Simulation summary

[PBEsol] In2AlP2Sb in Imm2, (100) surface, 10.5 Å film: mean nearest-neighbour distance = 2.497 angstrom, film thickness measured between the outermost atomic centers = 9.352 angstrom, minimum nearest-neighbour distance = 2.345 angstrom
[PBEsol] CuAl2-type CrSb2(1 0 1) surface, 10.6 Å thick layer: mean nearest-neighbour distance = 2.706 angstrom, film thickness measured between the outermost atomic centers = 9.113 angstrom, minimum nearest-neighbour distance = 2.665 angstrom
[PBE+D3(BJ)] HfZrSe4 in P21/m, no. 11, ultrathin sheet, thickness 1 layer: mean nearest-neighbour distance = 2.676 angstrom, thickness between the outermost atoms = 3.196 angstrom, a-axis length = 3.757 angstrom, b lattice parameter = 12.94 angstrom
[PBEsol] Ni4GeSi(1 0 0) surface in Pmn21, no. 31, 5.6 Å thick layer: mean nearest-neighbour distance = 2.310 angstrom, film thickness measured between the outermost atomic centers = 4.110 angstrom, minimum nearest-neighbour distance = 2.243 angstrom
[PBEsol] CdZnSSe(11-20) surface in R3m, no. 160, 6.1 Å thick layer: mean nearest-neighbour distance = 2.354 angstrom, film thickness measured between the outermost atomic centers = 4.377 angstrom, minimum nearest-neighbour distance = 2.246 angstrom
[PBE] HfZrSi4 in Pmma, (100) surface, 5.5 Å film: mean nearest-neighbour distance = 2.545 angstrom, film thickness measured between the outermost atomic centers = 3.885 angstrom, minimum nearest-neighbour distance = 2.376 angstrom
[PBE+D3(BJ)] Sb2Te3 in R-3m, sheet, 1 layer: mean nearest-neighbour distance = 3.024 angstrom, thickness between the outermost atoms = 7.407 angstrom, a-axis length = 4.240 angstrom
[PBEsol] ScIr3, thin film exposing the (111) face, ~9 Å thick, outermost Sc replaced by La: mean nearest-neighbour distance = 2.706 angstrom, thickness between the outermost atoms = 8.265 angstrom, nearest-neighbour distance from a substitution site to the rest of the slab = 2.888 angstrom
[LDA] ZrTiSi2 in P21/m, (010) surface, 3.7 Å film: mean nearest-neighbour distance = 2.501 angstrom, film thickness measured between the outermost atomic centers = 2.065 angstrom, minimum nearest-neighbour distance = 2.364 angstrom
[PBE] PdAu in R-3m, (11-20) surface, 5.7 Å film: mean nearest-neighbour distance = 2.772 angstrom, film thickness measured between the outermost atomic centers = 4.189 angstrom, minimum nearest-neighbour distance = 2.755 angstrom
[PBE+D3(BJ)] Sn3S2Se4 in C2/m, no. 12, ultrathin sheet, 2L: mean nearest-neighbour distance = 2.647 angstrom, thickness between the outermost atoms = 9.265 angstrom, average layer-to-layer distance = 5.982 angstrom
[PBE] In2GaAlP4(11-20) surface in P3m1, no. 156, 8.1 Å thick layer: mean nearest-neighbour distance = 2.418 angstrom, film thickness measured between the outermost atomic centers = 6.855 angstrom, minimum nearest-neighbour distance = 2.308 angstrom
[r²SCAN+D3(BJ)] Sb4Se3Te3 in C2/m, no. 12, ultrathin sheet, 2L: mean nearest-neighbour distance = 2.884 angstrom, thickness between the outermost atoms = 17.31 angstrom, average layer-to-layer distance = 10.07 angstrom
[PBE] Ti3CN2 in P-3m1, (10-10) surface, 7.9 Å film: mean nearest-neighbour distance = 1.986 angstrom, film thickness measured between the outermost atomic centers = 6.605 angstrom, minimum nearest-neighbour distance = 1.895 angstrom
[PBEsol] HgTe(1 0 0) surface in I-4m2, no. 119, 5.9 Å thick layer: mean nearest-neighbour distance = 2.972 angstrom, film thickness measured between the outermost atomic centers = 3.384 angstrom, minimum nearest-neighbour distance = 2.972 angstrom
[PBEsol] wurtzite AgBr(11-20) surface, 4.4 Å thick layer: mean nearest-neighbour distance = 2.571 angstrom, film thickness measured between the outermost atomic centers = 2.542 angstrom, minimum nearest-neighbour distance = 2.571 angstrom
[PBEsol] B33 ZrNi(0 0 1) surface, 8.0 Å thick layer: mean nearest-neighbour distance = 2.540 angstrom, film thickness measured between the outermost atomic centers = 5.861 angstrom, minimum nearest-neighbour distance = 2.524 angstrom
[PBEsol] AuAl(0 0 1) surface in Pnma, no. 62, 6.3 Å thick layer: mean nearest-neighbour distance = 2.557 angstrom, film thickness measured between the outermost atomic centers = 4.700 angstrom, minimum nearest-neighbour distance = 2.549 angstrom
[PBEsol] CoPdNi(11-20) surface in P3m1, no. 156, 6.5 Å thick layer: mean nearest-neighbour distance = 2.395 angstrom, film thickness measured between the outermost atomic centers = 5.409 angstrom, minimum nearest-neighbour distance = 2.315 angstrom
[PBE+D3(BJ)] Sb4S3Te3 in Cm, sheet, 2 layers: mean nearest-neighbour distance = 2.766 angstrom, thickness between the outermost atoms = 17.04 angstrom, average layer-to-layer distance = 9.725 angstrom
[r2SCAN] TaVO5(0 0 1) surface in P21/m, no. 11, 12.4 Å thick layer: mean nearest-neighbour distance = 1.806 angstrom, film thickness measured between the outermost atomic centers = 10.66 angstrom, minimum nearest-neighbour distance = 1.599 angstrom
[PBEsol] PdNiGeSi(0 0 1) surface in P21/m, no. 11, 6.0 Å thick layer: mean nearest-neighbour distance = 2.336 angstrom, film thickness measured between the outermost atomic centers = 4.930 angstrom, minimum nearest-neighbour distance = 2.271 angstrom
[PBE] L10 NiPt(1 1 0) surface, 9.6 Å thick layer: mean nearest-neighbour distance = 2.601 angstrom, film thickness measured between the outermost atomic centers = 7.640 angstrom, minimum nearest-neighbour distance = 2.577 angstrom
[PBE+D3(BJ)] α-TiNI, ultrathin sheet, 3L: mean nearest-neighbour distance = 2.271 angstrom, thickness between the outermost atoms = 23.54 angstrom, average layer-to-layer distance = 8.883 angstrom